gaseous SnPhCl3, name: trichloro(phenyl)tin by ωB97M-V without VV10//ωB97X-D3(BJ) -> permanent dipole moment 4.17 D
gaseous CrI2, name: chromium diiodide by ωB97M-V without VV10//ωB97X-D3(BJ) -> permanent dipole moment 2.12 D
gaseous NbF4Br by PBE0-D3(BJ) -> dipole moment μ 1.24 D, E_HOMO -9.79 eV, theoretical HOMO/LUMO gap, ΔEH-L 6.17 eV, E_ZPE 26.3 kJ/mol, S°(298 K) 375 J/(mol K), harmonic frequency of the mode with the highest IR intensity 728 cm^-1
gaseous HfMeCl2, name: dichloro(methyl)hafnium by ωB97M-V without VV10//ωB97X-D3(BJ) -> permanent dipole moment 1.25 D
gaseous GaCl2(NC4H8), NC4H8: pyrrolidino by PBE0-D3(BJ) -> dipole moment μ 3.03 D, E_HOMO -6.89 eV, theoretical HOMO/LUMO gap, ΔEH-L 5.75 eV, E_ZPE 320.6 kJ/mol, S°(298 K) 420 J/(mol K), harmonic frequency of the mode with the highest IR intensity 446 cm^-1
neutral Ga atom interacting with a neutral Mo atom in vacuum, lowest electronic state found, positive when Mo carries the partial positive charge by scalar-relativistic r2SCAN -> dipole moment μ at an interatomic distance of 2.2 Å 1.10 D, dipole moment μ at an interatomic distance of 2.4 Å 1.25 D
gaseous Nb(NMe2)4Cl, from the crystal with space group P21/c, 4 formula units per primitive cell, hypothetical packing copied from the Ta analogue by rev-vdW-DF2 -> permanent dipole moment 3.98 D, mean Nb–Cl bond distance 2.477 Å, mean Nb–N bond distance 2.002 Å
neutral Ru atom interacting with a neutral Rh atom in vacuum, lowest electronic state found, positive when Rh carries the partial positive charge by scalar-relativistic r2SCAN -> dipole moment μ at an interatomic distance of 0.7 Å -1.10 D, dipole moment μ at an interatomic distance of 0.8 Å -1.09 D, dipole moment μ at an interatomic distance of 0.9 Å -1.15 D, dipole moment μ at an interatomic distance of 1 Å -0.81 D, dipole moment μ at an interatomic distance of 1.1 Å -0.34 D, dipole moment μ at an interatomic distance of 1.2 Å -0.31 D